Computed values

Formula & Theory & Remark & Result \\
\hline
Pm-3m TmIn3(100) on R-3m CuAlO2(01-12) & r2SCAN+rVV10 & this method failed a lab check: work of separation & work of separation per unit area 1.21 J m⁻² \\
PtAs2(100) (Pa-3) on a CsF(100) (Fm-3m) substrate & r2SCAN+rVV10 & - & work of separation per unit area 0.232 J m⁻²; d_min (film–substrate) 3.30 Å; dipole potential step across the interface 0.817 eV \\
Ta2B(001) (I4/mcm) on an Al(100) (Fm-3m) substrate & r2SCAN+rVV10 & - & work of separation per unit area 3.93 J m⁻²; d_min (film–substrate) 2.70 Å; ΔΦ (Ta2B relative to Al) 0.784 eV \\
NiSi(011) (Pnma) on an AgGaS2(101) (I-42d) substrate & r2SCAN+rVV10 & this method failed a lab check: work of separation & work of separation per unit area 1.47 J m⁻² \\